At the optB86b-vdW level, bismuth tellurium chloride [P6_3mc, No. 186] shows a cell volume per atom of 33 Å3/atom. According to MS2, trirutile cobalt(II) antimonate has an a-axis lattice constant of 4.677 angstrom and a c-axis lattice parameter of 9.379 angstrom. Experiment gives it a = 4.649, c = 9.276 Å (trirutile). At the MS2 level, siderite (iron(II) carbonate) shows a formation energy per atom of -1.3 eV/atom. Experiment gives it a formation enthalpy of -740.6 kJ/mol (298 K). According to r²SCAN+D3, rock salt nickelous oxide (remark: D3 may have made this false) has a longitudinal sound speed of 7.33 km/s, a speed of sound (shear) of 3.85 km/s and a θ_Debye of 613 K. As measured, NiO (Fm-3m) has a longitudinal speed of sound of 6.6 km/s (293 K), a transverse speed of sound of 3.68 km/s (293 K) and a Debye temperature of 595 K (NaCl structure, calorimetric). According to revPBE, α-stannous selenide [Pnma, No. 62] (remark: of the electrons alone, at long wavelengths) has a refraction index of 3.74 and a Δn of 0.327. When it is measured, the refractive index is 3.9 (orthorhombic distorted rock salt, 300 K). At the revTPSS level, Cr5Ge3 [I4/mcm, No. 140] shows a cell volume per atom of 13 Å3/atom. At the OFR2 level, ferroelectric tin hexathiohypodiphosphate shows a formation energy per atom of -0.4 eV/atom. At the r2SCAN level, cubic perovskite barium zirconium oxide (crystal structure from r2SCAN with D4 dispersion) (remark: of the electrons alone, at long wavelengths) shows a refraction index of 2.12 and a Δn of 0.000.